DFT results

Compound  Space group  Case  observed  Theory  Remark  Debye temperature (elastic) [K]
orthorhombic ordered ZnS0.25Se0.5Te0.25  Pmm2  -  -  WC  -  256.3
rhombohedral BeZn3S2Se2  R3m  -  -  PBEsol  -  344.1
antiferroelectric KCN  -  -  KCN (NaCl structure, Fm-3m): Debye temperature 123 K (from elastic constants, from measured elastic constants)  HSE06  -  229.7
tetragonal ordered Ga0.8Al0.2As  I-4  -  -  GFN1-xTB (tight binding)  -  275.7
orthorhombic AlB4P5  Imm2  -  -  MACE-MPA-0 (machine-learned potential)  -  649.2
Sr3PbH2  Cmcm  on the lattice of Ca3PbH2  -  r²SCAN  -  242.6
monoclinic ordered In0.125Ga0.375Al0.5As  C2  -  -  PET-MAD-S 1.6 (machine-learned potential)  -  331.5
HT-TiPtGe  Pnma  -  -  PBEsol  -  360.6
tetragonal Hf2CrZn  P4/mmm  using the Ti2CrZn cell parameters  -  r²SCAN  -  312.8
orthorhombic TiRuCoAl  Pmmm  -  -  r²SCAN  -  582.5
orthorhombic As4N6O  Pnnm  -  -  PBEsol  -  438.1
rhombohedral Eu3Bi2  R-3c  -  -  PBEsol  -  78.50
orthorhombic Ta4Mo3Ir  Pmmm  -  -  PBEsol  -  345.6
rhombohedral AmBi  R-3m  -  -  PBEsol  -  136.2
rhombohedral SrPtCuZn  R3m  -  -  HSE06  -  216.0
tetragonal MnCu2Ga  P4/mmm  -  -  MACE-MPA-0 (machine-learned potential)  not the ground state  332.9
L12 Ni3Al  -  -  Debye temperature 467 K (Cu3Au type, calorimetric, from fit over 10 to 15 K, heat capacity)  PBEsol  -  522.1
rhombohedral KHBr2  R-3m  -  -  PBEsol  -  83.88
rhombohedral Cs2K2HgSb2  R-3m  -  -  r²SCAN  -  90.35
monoclinic MgCd2Sc6Al3  C2/m  -  -  PBEsol  -  380.9
FePt6Au  I4/mmm  -  -  MACE-MPA-0 (machine-learned potential)  -  253.8
hexagonal VNiSi  P63/mmc  -  -  SevenNet-l3i5 (machine-learned potential)  -  544.3
orthorhombic ordered Cs2CuP0.5Sb0.5  Amm2  -  -  r²SCAN  -  116.7
tetragonal AuAlSiSe4  I-4  -  -  r²SCAN  -  229.7
D022-MgAl3  -  -  -  PBEsol  -  475.8
rhombohedral LuNi2TaO6  R3  -  -  PBEsol  -  411.4
Cs2Se5  C2/m  -  -  PBEsol  -  136.0
cubic MnIrCoSn  F-43m  -  -  PBEsol  -  323.0
orthorhombic KAlTe2  Cccm  -  -  SevenNet-l3i5+D3(BJ) (machine-learned potential)  -  121.7
orthorhombic Ba7In3O2  Cmmm  -  -  r²SCAN  -  187.4
trigonal KZnCoH6  P312  -  -  r²SCAN  -  401.4
monoclinic NiAg2Sn4  C2/m  -  -  r²SCAN  -  234.0